Compound & Space group & System & Method & Remark & Result \\
\hline
Si2N2O & Cmc21 & C on N's site next to P on Si's site, in its lowest form at each charge & DD-r2SCAN & its two charges lie on unlike sites or axes; not checked against measurements & transition level above valence band (+1/0) 2.37 eV; pressure coefficient of the transition level's height above the valence band (+1/0) 9 meV/GPa; pressure coefficient of the transition level's depth below the conduction band (+1/0) 54 meV/GPa \\
Si on Ge's site in free-standing monolayer GeS (puckered) & - & - & r2SCAN+rVV10 & one charge is never the lowest in HSE06 (negative U); an unsure charge correction; such values missed their lab check & transition level above valence band (-1/-2) 2.32 eV; transition level below conduction band (-1/-2) -0.34 eV; transition level relative to the vacuum level (-1/-2) -3.02 eV \\